crystal, symmetry, method, mean atomic volume [Å^3/atom]
Co1 Ni1 Pt2 Si4, No. 6, DFT (PBEsol), 13.3